Computed values

According to the learned potential PET-OMATPES, Fe2Cr3O12 (R32) has an energy of the lowest-lying other structure found minus that of the crystal (machine-learning interatomic potential at its own optimised geometries) of 56 meV/atom.
According to the learned potential PET-OMATPES, rhombohedral FeCoCs3O5 (R3m) has an energy of the lowest-lying other structure found minus that of the crystal (machine-learning interatomic potential at its own optimised geometries) of 0.0 meV/atom.
At the the learned potential PET-MAD level, hexagonal CuKSe (P6_3/mmc) shows an energy of the lowest-lying other structure found minus that of the crystal (machine-learning interatomic potential at its own optimised geometries) of -11 meV/atom.
At the the learned potential PET-OMATPES level, tetragonal Fe2Ce3O9 (P4/mmm) shows an energy of the lowest-lying other structure found minus that of the crystal (machine-learning interatomic potential at its own optimised geometries) of 65 meV/atom.
At the the learned potential PET-OMATPES level, trigonal TaMnBiO6 (P312) shows an energy of the lowest-lying other structure found minus that of the crystal (machine-learning interatomic potential at its own optimised geometries) of -1 meV/atom.
At the the learned potential PET-OMATPES level, rhombohedral CrNiO3 (R3c) shows an energy of the lowest-lying other structure found minus that of the crystal (machine-learning interatomic potential at its own optimised geometries) of 51 meV/atom.
At the the learned potential PET-MAD level, hexagonal BeAuLu (P6_3/mmc) shows an energy of the lowest-lying other structure found minus that of the crystal (machine-learning interatomic potential at its own optimised geometries) of -40 meV/atom.
According to the learned potential PET-OMat, K3TmO3 (C2/m) has an energy of the lowest-lying other structure found minus that of the crystal (machine-learning interatomic potential at its own optimised geometries) of -50 meV/atom.
According to the learned potential PET-OMATPES, Rb3Sb2 (P4/mbm) has an energy of the lowest-lying other structure found minus that of the crystal (machine-learning interatomic potential at its own optimised geometries) of -29 meV/atom.
According to the learned potential PET-OMATPES, orthorhombic Fe2Na3S4 (Cmmm) has an energy of the lowest-lying other structure found minus that of the crystal (machine-learning interatomic potential at its own optimised geometries) of -40 meV/atom.
At the the learned potential PET-MAD level, orthorhombic Ti2ZrB2C (Cmmm) shows an energy of the lowest-lying other structure found minus that of the crystal (machine-learning interatomic potential at its own optimised geometries) of 238 meV/atom.
According to the learned potential PET-OMat, LiSmO2 (P4/mmm) has an energy of the lowest-lying other structure found minus that of the crystal (machine-learning interatomic potential at its own optimised geometries) of -150 meV/atom.
At the the learned potential PET-MAD level, PtXeF6 (P-1) shows an energy of the lowest-lying other structure found minus that of the crystal (machine-learning interatomic potential at its own optimised geometries) of 21 meV/atom.
At the the learned potential PET-OMat level, rhombohedral Dy2SiTe (R-3m) shows an energy of the lowest-lying other structure found minus that of the crystal (machine-learning interatomic potential at its own optimised geometries) of 2 meV/atom.